{"compound": "(101)-oriented alpha-cristobalite SiO₂ with 4.9 Q3 Si-OH surface sites per nm²", "system": "band of the rock of CH3 bonded to N (the 2nd highest in wavenumber of 3 such; 3 modes per cell) at the reacting site after the step La-O-H* + Hf(NMe2)4 → La-O-Hf(NMe2)3* + HNMe2 (earlier: LaCp3 binds at O-H and loses Cp as CpH, then H2O replaces the grafted group's Cp with OH, releasing CpH (twice)), 1.6 nm² cell", "method": "rev-vdW-DF2", "remark": "not checked against measurements; other bonds also changed, which the equation doesn't show; the product may have lower forms", "IIR per cell (E ⊥ surface) [km/mol]": 4.0}